Calculated properties

When BaCaCuGeSi$_{2}$ in Fmmm, No. 69 is calculated with r2SCAN, the bare plasma frequency ω$_{pl}$ is 1.61 eV, the rms Fermi velocity ⟨v_F²⟩^(1/2) is 3.81 ×10⁵ m/s, the electrical resistivity times electron MFP is 76.8 ×10⁻¹⁶ Ω m², the minimum plasma frequency is 0.96 eV, the highest plasma frequency ω$_{p}$ in any direction is 2.37 eV and the product of resistivity and electron mean free path along the most favourable axis is 36.5 ×10⁻¹⁶ Ω m². When Y$_{3}$Ni$_{3}$Ir in Cmcm, No. 63 is calculated with r2SCAN, the imaginary part of the dielectric constant due to interband transitions at 3 eV is 14 and the imaginary part of the dielectric constant due to interband transitions at 5 eV is 6.8. When Na$_{2}$ZnRh$_{2}$O$_{6}$ in C2/m, No. 12 is calculated with r2SCAN, the average Bader volume of Na is 8.1 Å3, the average Bader volume of Zn is 8.9 Å3, the average Bader volume of Rh is 11.4 Å3 and the average Bader volume of O is 13.5 Å3. When BaAu$_{3}$Al$_{2}$ in Cmcm, No. 63 is calculated with r2SCAN, the bulk modulus B is 81 GPa. We ran r2SCAN on Ca$_{2}$Zn$_{3}$GaGe$_{4}$ in P$\bar{4}$m2, No. 115 (remark: elastically unstable) and found that its mass per unit volume is 5.39 g/cm^3. When Rb$_{2}$PtSeS in Imm2, No. 44 is calculated with r2SCAN+rVV10, the bulk modulus B is 38 GPa. When Ho$_{2}$ReC$_{2}$ in Pnma, No. 62 is calculated with r2SCAN, the bare plasma frequency ω$_{pl}$ is 2.58 eV, the rms Fermi velocity ⟨v_F²⟩^(1/2) is 3.21 ×10⁵ m/s, the electrical resistivity times electron MFP is 26.7 ×10⁻¹⁶ Ω m², the minimum plasma frequency is 2.28 eV, the highest plasma frequency ω$_{p}$ in any direction is 2.85 eV and the product of resistivity and electron mean free path along the most favourable axis is 21.0 ×10⁻¹⁶ Ω m². We ran r2SCAN on TaCoAl in Cmcm, No. 63 and found that its absolute value of the spin moment μ$_{S}$ at the Co site (SOC included) is 1.13 Bohr magnetons. When LaCu$_{2}$Al$_{4}$Si in Pmm2, No. 25 is calculated with r2SCAN, the per-atom electron population of the occupied Al(3p) states is 2.2, the aluminum 3p band centre (filled states only, Fermi level at zero) is -3.40 eV, the per-atom electron population of the occupied Si(3p) states is 3.0 and the silicon 3p band centre (filled states only, Fermi level at zero) is -3.63 eV. When La$_{8}$Au$_{2}$Zn in C2/m, No. 12 is calculated with r2SCAN, the unscreened free-carrier plasma energy ħω_p is 2.55 eV, the minimum unscreened plasma energy over polarizations is 2.28 eV, the energy of the lowest-lying plasmon is 10.89 eV, the localised surface plasmon Q factor (−ε$_{1}$/ε$_{2}$) for 633 nm light is 0.51, the solar absorptivity of the opaque material is 33 % and the fraction of daylight transmitted by a 10-nm-thick film is 22 %. When Sr2PdGa4Ge3 in P-4m2 is calculated with r2SCAN, the real relative permittivity (n² − k²) at 633 nm is -2.0 and the imaginary part of the relative permittivity at 633 nm is 25. We ran r2SCAN+U on K$_{2}$BaFeO$_{4}$ in I$\bar{4}$, No. 82 and found that its in-plane electron effective mass m*$_{ab}$ is 5.0 m₀ and its effective electron mass in the c direction is 9.8 m₀.